| Crystal | Symmetry | Case | Method | Remark | Result |
|---|---|---|---|---|---|
| ordered Zn0.75Cd0.25Se | P-43m | - | PBE | - | density 5.171 g/cm³; mean distance to the nearest neighbour 2.518 Å; lattice constant a 5.853 Å; mean distance from Cd to its 4 nearest neighbours 2.649 Å; mean distance from Zn to its 4 nearest neighbours 2.499 Å |
| HgCd2SeTe2 | P3m1 | - | PBEsol | doubtful | shear modulus (Hill average) 13.13 GPa; Young's modulus (Hill average) 35.86 GPa; elastic constant C11 65.50 GPa; elastic constant C12 37.58 GPa; elastic constant C13 30.53 GPa; elastic constant C33 71.12 GPa |
| Ga3InAl2Sb6(010) slab | Cm | thickness t = 6.6 Å | LDA | doubtful: it includes the strain energy of another functional's geometry | surface energy 0.68 J/m² |
| ordered Na0.5K0.5Cl(11-20) slab | R-3m | thickness t = 10.6 Å | revPBE | - | ionization potential 5.76 eV |
| Zn2NiLi | Fm-3m | - | LDA | - | density of states within about 0.4 eV of the Fermi level 0.372 states/eV per atom |
| CsICl2 | R-3m | S replacing I (S_{I}), 1/8 substitution | PBE0 | doubtful | calculated widest gap near the Fermi level 2.215 eV |
| NiCoSi4(100) slab | C2/m | thickness t = 12.3 Å | LDA | - | work function 5.03 eV |
| Ti2CuAl | P4/mmm | neutral Ti-on-Al antisite, 32-atom cell, from the pure elements | PBEsol | - | formation energy 1.22 eV |
| Al3In2B3N8 | Pm | - | rev-vdW-DF2 | - | volume 9.9 Å³ per atom |
| In2Al2PAs3 | Cm | (010) surface, 6.2 Å film | PBE0@PBE | - | calculated smallest direct gap 1.751 eV |
| NiPd5(10-10) slab | P-3m1 | thickness t = 9.6 Å | WC | - | work function 4.98 eV |
| HfCuCsN2 | P-4m2 | - | PET-OMAD-S (machine-learned potential) | - | volume 18.9 Å³ per atom |
| SbAs7 | Pm | P replacing As (P_{As}) (site 7 of 7), 1/28 substitution | PBE+D3(BJ) | - | density of states within about 0.4 eV of the Fermi level 0.167 states/eV per atom |
| β-NiH(110) slab | - | thickness t = 9.1 Å | r2SCAN | - | distance between the film's outermost nuclei 7.668 Å; shortest distance between two atoms 1.704 Å |
| Ru3Ta | Pm-3m | neutral Ta vacancy (V_{Ta}), cell size N_atoms = 32 | r2SCAN | - | density of states within about 0.4 eV of the Fermi level 1.090 states/eV per atom |
| MoSSe | P-6m2 | neutral Se antisite on the S site (Se_{S}), 24-atom simulation cell, with respect to the elemental phases | optB88-vdW | - | formation energy 0.54 eV |